DFT results

crystal & symmetry & case & theory & remark & result \\
\hline
Sc$_2$BiTe & Pbcm, No. 57 & - & r2SCAN meta-GGA & - & density 6.62 g/cm³; energy above competing phases -17 meV/atom; cohesive energy 4.26 eV/atom; states at Fermi level 0.50 per eV per atom \\
CaBe2Ge2-type PrNi$_2$As$_2$ & - & - & r2SCAN meta-GGA & 4f moments left out & net moment 0.0 μB per atom \\
Cu$_5$GaP & P4/mmm, No. 123 & - & r2SCAN meta-GGA & - & spin polarisation of the current, negative for the minority spin 0.00 %; lowest plasma frequency of any direction 6.13 eV; highest plasma frequency of any direction 6.61 eV; resistivity times mean free path 10.3 10⁻¹⁶ Ω m²; resistivity times mean free path, along the best axis 9.8 10⁻¹⁶ Ω m²; resistivity times mean free path, along the worst axis 11.5 10⁻¹⁶ Ω m² \\
Ga2TeSe2 & I41md & - & r2SCAN meta-GGA & - & energy of formation -0.6 eV per atom \\
Cr$_4$SnSe$_8$ & F$\bar{4}$3m, No. 216 & - & r2SCAN meta-GGA & the magnetic order is undecided & net moment 0.9 μB per atom \\
Co$_2$Ge$_3$O$_8$ & Pmn2$_1$, No. 31 & temperature: 300 & r2SCAN+U & without scattering by spins & lattice thermal conductivity in its best direction at 300 K by the Boltzmann equation in r2SCAN+U 13.09 W/(m K); mean lattice thermal conductivity with one isotope of each element at 300 K by the Boltzmann equation in r2SCAN+U 11.00 W/(m K); lattice thermal conductivity along a at 300 K by the Boltzmann equation in r2SCAN+U 11.53 W/(m K); lattice thermal conductivity along b at 300 K by the Boltzmann equation in r2SCAN+U 13.09 W/(m K); lattice thermal conductivity along c at 300 K by the Boltzmann equation in r2SCAN+U 7.95 W/(m K) \\
Cu$_2$HgO$_4$ & I4$_1$/a, No. 88 & gap: HSE06 & Meep, on r2SCAN with the gap of HSE06 & - & mask's difference in best focus between two pitches 8.6 nm; contrast of the mask's dense lines 95.5 % \\
TiVAl2 & P4/mmm & (102) surface & r2SCAN meta-GGA & - & surface energy 1.7 J/m² \\
MgZn$_2$Te$_3$ & Imm2, No. 44 & temperature: 300 & Boltzmann equation in r2SCAN & - & mean lattice thermal conductivity at 300 K by the Boltzmann equation in r2SCAN 13.54 W/(m K); lattice thermal conductivity in its worst direction at 300 K by the Boltzmann equation in r2SCAN 13.09 W/(m K); ratio of the best direction's lattice thermal conductivity to the worst's at 300 K by the Boltzmann equation in r2SCAN 1.10; mean width of the phonons, as a share of their frequency, in r2SCAN at 300 K 1.0 %; share of the lattice thermal conductivity that is tunnelling between modes at 300 K by the Boltzmann equation in r2SCAN 0.57 % \\
La$_3$AlO$_6$ & Cmc2$_1$, No. 36 & - & Boltzmann equation in r2SCAN & - & share of the lattice thermal conductivity that is tunnelling between modes at 300 K by the Boltzmann equation in r2SCAN 12.46 %; ratio of the lattice thermal conductivity in r2SCAN at 300 K in the best direction to that in the worst 1.79; lattice thermal conductivity in r2SCAN at 300 K in the worst direction 2.29 W/(m K); mean width of the phonons, as a share of their frequency, in r2SCAN at 300 K 2.5 %; mean lattice thermal conductivity at 300 K by the Boltzmann equation in r2SCAN 3.10 W/(m K) \\
YCuSb$_2$ & P4/nmm, No. 129 & - & GGA-PBEsol & - & energy of formation -0.7 eV per atom \\
Mn2Al & I4/mmm & - & r2SCAN+rVV10, from the optical spectrum & - & plasma energy of the free electrons 4.07 eV \\
Dy$_3$CuSiS$_7$ & P6$_3$, No. 173 & - & HSE06 hybrid DFT & 4f levels left out & theoretical band gap 2.7 eV \\
zinc-blende GeSi & - & - & DD-r2SCANH with spin-orbit coupling & - & excess of the least direct gap over the band gap by DD-r2SCANH 1.53 eV \\
La2Co2Br & P-6m2 & - & r2SCAN meta-GGA & - & shear modulus 21 GPa; Young's modulus 55 GPa \\
In$_3$Te$_2$(01$\bar{1}$2) & R$\bar{3}$m, No. 166 & - & r2SCAN meta-GGA & - & work function 4.3 eV \\
Ca$_4$ZnO$_5$ & I4, No. 79 & - & r2SCAN meta-GGA & - & electronic permittivity 3.78; lowest optical vibration at Γ 104 cm⁻¹; highest vibration at Γ, with the longitudinal shift 581 cm⁻¹; mean frequency of the polar vibrations 145 cm⁻¹ \\
Ni$_2$Co(PO$_4$)$_2$ & P2$_1$, No. 4 & - & Boltzmann equation in r2SCAN+U & without scattering by spins & ratio of the best direction's lattice thermal conductivity to the worst's at 300 K by the Boltzmann equation in r2SCAN+U 1.90; lattice thermal conductivity in its worst direction at 300 K by the Boltzmann equation in r2SCAN+U 4.10 W/(m K); mean lattice thermal conductivity in r2SCAN+U at 300 K 6.00 W/(m K) \\
ZnMnAl$_4$S$_8$ & P$\bar{4}$, No. 81 & - & Boltzmann equation in r2SCAN+rVV10 & without scattering by spins & ratio of the best direction's lattice thermal conductivity to the worst's at 300 K by the Boltzmann equation in r2SCAN 1.09; lattice thermal conductivity in its worst direction at 300 K by the Boltzmann equation in r2SCAN 10.17 W/(m K); mean lattice thermal conductivity in r2SCAN with dispersion forces at 300 K 10.49 W/(m K) \\
SrGa$_2$Te$_4$ & I$\bar{4}$, No. 82 & - & HSE06 hybrid DFT & - & net moment 0.0 μB per atom \\
Sc$_5$Au$_3$ & P6$_3$/mcm, No. 193 & - & r2SCAN+rVV10 & - & volume 20 Å³ per atom \\
K3TiSe3 & P21/c & - & r2SCAN+rVV10 & - & shear modulus 11 GPa; Young's modulus 29 GPa \\
LaNd$_3$Ga$_4$O$_{12}$ & Pm, No. 6 & - & r2SCAN meta-GGA & - & bulk modulus 184 GPa \\
SrNb$_6$O$_{16}$ & Cm, No. 8 & - & r2SCANh & - & energy of formation -3.0 eV per atom \\